{"compound": "gas-phase dissociation SnF4(PMe3) → SnF4 + PMe3", "method": "r²SCAN-D4//ωB97X-D3(BJ)", "remark": "not checked against measurements", "ΔE_diss(0 K) [eV]": 1.52}
{"compound": "gas-phase dissociation AlMe(NH2) → AlMe + NH2", "method": "ωB97M-V//ωB97X-D3(BJ)", "remark": "not checked against measurements", "ΔE_diss(0 K) [eV]": 2.84}
{"compound": "gas-phase dissociation Si(NH2)(OMe) → Si(OMe) + NH2", "method": "ωB97M-V//ωB97X-D3(BJ)", "remark": "not checked against measurements", "ΔE_diss(0 K) [eV]": 4.52}
{"compound": "gas-phase dissociation Rh(C5Me5)(C2H4) → Rh(C2H4) + C5Me5", "method": "PBE0-D3(BJ)//ωB97X-D3(BJ)", "remark": "not checked against measurements", "ΔE_diss(0 K) [eV]": 3.13}
{"compound": "the gas-phase dissociation MgMe(NH2) → Mg(NH2) + CH3", "method": "B2GP-PLYP-D3(BJ)//ωB97X-D3(BJ)", "remark": "not checked against measurements", "ΔE_diss(0 K) [eV]": 2.66}
{"compound": "vapor-phase Ga(NCO) splitting into one gallium atom and NCO", "method": "CCSD(T)//ωB97X-D3(BJ)", "remark": "not checked against measurements", "ΔE_diss(0 K) [eV]": 4.65}
{"compound": "WO2Br2 → WO2Br + Br (gas phase)", "method": "PBE0-D3(BJ)//ωB97X-D3(BJ)", "remark": "not checked against measurements", "ΔE_diss(0 K) [eV]": 4.00}
{"compound": "InCl2(OH2) → InCl(OH2) + Cl (gas phase)", "method": "PBE0-D3(BJ)//ωB97X-D3(BJ)", "remark": "not checked against measurements", "ΔE_diss(0 K) [eV]": 2.15}
{"compound": "the gas-phase dissociation AlF(OH) → Al(OH) + F", "method": "ωB97M-V//ωB97X-D3(BJ)", "remark": "not checked against measurements", "ΔE_diss(0 K) [eV]": 4.42}
{"compound": "gas-phase dissociation VCl3(NHMe) → VCl2(NHMe) + Cl", "method": "r²SCAN-D4//ωB97X-D3(BJ)", "remark": "not checked against measurements", "ΔE_diss(0 K) [eV]": 3.81}
{"compound": "gas-phase dissociation BH2(NMe3) → BH2 + NMe3", "method": "CCSD(T)//ωB97X-D3(BJ)", "remark": "not checked against measurements", "ΔE_diss(0 K) [eV]": 1.72}
{"compound": "gas-phase dissociation NbO(OMe)3 → Nb(OMe)3 + O", "method": "ωB97M-V//ωB97X-D3(BJ)", "remark": "not checked against measurements", "ΔE_diss(0 K) [eV]": 7.50}